Computed values

Q: What does PBEsol give for the band of the bend of OH bonded to Si (mixed with the Si-O stretch of OH bonded to Si; 2 modes per cell) at the reacting site after the step O-MoCl4* + H2O → O-MoCl3(OH)* + HCl (earlier: MoCl5 binds at O-H and loses Cl as HCl) on α-cristobalite SiO2(101) surface with 4.9 single silanol groups per nm² (1.6 nm² cell) (remark: not checked against measurements; the product may have lower forms)?
A: The IIR per cell (E ⊥ surface) is 140 km/mol.

Task: estimate the r2SCAN+rVV10 result for the band of the symmetric Ga-C stretch of CH3 bonded to Ga (one mode per cell) at the reacting site after the step GaMe3 → GaMe2* + Me* on bare Ru(0001) surface (1.0 nm² cell) (remark: not checked against measurements; the product may have lower forms).
Answer: IIR per cell (E ⊥ surface) 5.7 km/mol

Task: estimate the PBEsol result for the band of the bend of OH bonded to Ga (the lower in wavenumber of 2 such; one mode per cell) at the reacting site before the step O-H* + O-ZnEt* → (O)2Zn* + C2H6 (earlier: ZnEt2 binds at O-H and loses Et as C2H6) on a-InGaZnO4 with 6.9 surface OH sites per nm² (1.2 nm² cell) (remark: not checked against measurements; one small patch, and a learned potential made the glass; rough, from few k-points).
Answer: infrared band strength per cell, summed over the two in-plane axes 77 km/mol

Q: What does r2SCAN+rVV10 give for the band of the scissor of NH2 bonded to Hf and Si (one mode per cell) at the reacting site after the step N-Hf(NH2)(NMe2)2* + NH3 → N-Hf(NH2)2(NMe2)* + HNMe2 (earlier: Hf(NMe2)4 binds at N-H and loses NMe2 as HNMe2, then NH3 replaces the grafted group's NMe2 with NH2, releasing HNMe2) on (0001)-oriented β-Si3N4 with 6.0 NH2 and 6.0 NH surface species per nm² (1.5 nm² cell) (remark: not checked against measurements; the product may have lower forms)?
A: The IIR per cell (E ⊥ surface) is 3.3 km/mol.